formula  symmetry  theory  result
Al4NiSc5  P4/mmm, no. 123  r²SCAN  imaginary part of the interband dielectric function at 0.5 eV 32; imaginary part of the interband dielectric function at 0.75 eV 25; imaginary part of the interband dielectric function at 1 eV 22; imaginary part of the interband dielectric function at 1.25 eV 25; imaginary part of the interband dielectric function at 1.5 eV 28; imaginary part of the interband dielectric function at 2 eV 24
Pd2NpNaP2  P-3m1, no. 164  r²SCAN  Np spin moment magnitude (with SOC) 3.38 μB